[DFT-PBEsol] La3PAs2 (001) (Immm, #71), 19.3 Å film: surface energy σ = 1.19 J m⁻²
[hybrid DFT (HSE06)] Sr2Pd intermetallic (I4/mcm, #140), (100) facet, 3.7 Å film (remark: doubtful: it includes the strain energy of another functional's geometry): surface energy σ = 0.53 J m⁻²
[DFT (r2SCAN)] Sr2CaIr (Pnma), (010) surface, 14.5 Å film: surface energy σ = 0.43 J m⁻²
[DFT (LDA)] CuGaGe (copper gallium germanide) (F-43m, #216), (110) facet, 10.2 Å film (remark: doubtful: it includes the strain energy of another functional's geometry): surface energy σ = 1.04 J m⁻²
[hybrid DFT (HSE06)] RbSb (P212121), (001) surface, 19.1 Å film: surface energy σ = 0.14 J m⁻²
[DFT (r2SCAN)] CrRh3 intermetallic (Pm-3m, #221), (111) facet, 8.6 Å film: surface energy σ = 2.18 J m⁻²
[DFT-PBEsol] AlP3 (aluminum phosphide) (R-3m, #166), (10-11) facet, 10.2 Å film: surface energy σ = 0.58 J m⁻²
[EAM (force field)] PtAg2Cu3 intermetallic (R3m, #160), (11-20) facet, 5.4 Å film: surface energy σ = 1.59 J m⁻²
[SevenNet-0 (machine-learned potential)] ZrMn2B2 (zirconium manganese boride) (I4/mmm, #139), (100) facet, 10.1 Å film: surface energy σ = 2.72 J m⁻²
[r2SCAN+D4] InGa2Al3P6 (indium gallium aluminum phosphide) (C2, #5), (100) facet, 5.9 Å film (remark: doubtful: it includes the strain energy of another functional's geometry): surface energy σ = 1.11 J m⁻²
[DFT-PBEsol] Ti6Ru5Ir (Immm), (001) surface, 12.9 Å film: surface energy σ = 2.77 J m⁻²
[hybrid DFT (HSE06)] CrPt5 intermetallic (P4/mmm, #123), (110) facet, 3.8 Å film (remark: doubtful: it includes the strain energy of another functional's geometry): surface energy σ = 2.27 J m⁻²
[hybrid DFT (HSE06)] Y2InN (yttrium indium nitride) (Cmcm, #63), (110) facet, 10.3 Å film (remark: doubtful: it includes the strain energy of another functional's geometry): surface energy σ = 1.30 J m⁻²
[DFT (r2SCAN)] MoNiCu intermetallic (P-6m2, #187), (11-20) facet, 8.2 Å film: surface energy σ = 2.68 J m⁻²
[MACE-MPA-0 (machine-learned potential)] NpTe (Fm-3m), (110) surface, 8.6 Å film: surface energy σ = 0.79 J m⁻²
[DFT-PBEsol] AgCuIn2S4 (I-42m), (100) surface, 11.3 Å film: surface energy σ = 0.95 J m⁻²